Task: estimate the DFT (r2SCAN) result for copper(II) uranate (CuUO4) (P21/c).
Answer: me* at 8° from the (100) plane normal 2.0 m_0, electron m* (∥ b) 4.5 m_0 and electron effective mass at 8° from the c axis 8.8 m_0

Task: estimate the r2SCAN+rVV10 result for P1 Sb1 Sr3 (Pnma).
Answer: electron effective mass along a 0.23 m_0, electron effective mass me* along the c direction 0.25 m_0 and electron m* (∥ b) 0.38 m_0

Task: estimate the DFT (r2SCAN) result for nickel cyanamide (NiCN2) (P63/mmc).
Answer: me* in the ab plane 3.4 m_0 and electron effective mass me* along the c direction 0.72 m_0

Q: What does r2SCAN+rVV10 give for the calcium tin sulfide CaSn2S4 (Ama2)?
A: The electron m* (∥ b) is 0.31 m_0, the electron effective mass me* along the c direction is 0.69 m_0 and the electron effective mass along a is 0.74 m_0.

Q: What does r2SCAN+rVV10 give for the cesium thallium strontium chloride CsTl2SrCl5 (Immm)?
A: The electron effective mass along a is 1.3 m_0, the electron effective mass me* along the c direction is 1.9 m_0 and the electron m* (∥ b) is 6.0 m_0.

Task: estimate the DFT (r2SCAN) result for Na1 P2 S6 Sc1 (Fdd2).
Answer: electron effective mass me* along the c direction 1.6 m_0, electron effective mass along a 3.8 m_0 and electron m* (∥ b) 18 m_0

Task: estimate the DFT (r2SCAN) result for NaBa2LaF8 (I-4m2).
Answer: me* in the ab plane 12 m_0

Task: estimate the r2SCAN+rVV10 result for Ag2 Cd1 Se2 Si1 Te2 (C2).
Answer: electron m* at 5° relative to the a–b plane normal 0.12 m_0, electron m* (∥ b) 0.12 m_0 and me* at 5° from a 0.14 m_0

Task: estimate the r2SCAN+rVV10 result for ZnRuCl6 (C2/m).
Answer: [101]-direction electron mass 2.6 m_0, [10−1]-direction electron mass 6.5 m_0 and electron m* (∥ b) 28 m_0

Task: estimate the r2SCAN+rVV10 result for Br3 Cs2 O2 Rb5 (I4/mmm).
Answer: me* in the ab plane 0.38 m_0 and electron effective mass me* along the c direction 0.42 m_0

Q: What does r2SCAN+rVV10 give for Na3 S1 Se3 Ta1 (R3m)?
A: The me* in the ab plane is 2.8 m_0 and the electron effective mass me* along the c direction is 2.7 m_0.

Q: What does r2SCAN+rVV10 give for the thallium samarium actinium selenide Tl3SmAc2Se6 (C2/m)?
A: The me* at 2° from a is 0.53 m_0, the electron m* (∥ b) is 0.96 m_0 and the electron m* at 2° relative to the a–b plane normal is 1.6 m_0.